First-principles data

TiSeHI (space group R3m)
functional: rVV10
bulk modulus: 43 GPa